Calculated properties

WC run on ScLaPt2Al2 (P-3m1, #164), at 12 GPa finished: density of states within about 0.2 eV of the Fermi level = 0.583 states/eV per atom
rSCAN run on SbGa3NAs3 (Pm, #6) finished: density of states within about 0.2 eV of the Fermi level = 0.109 states/eV per atom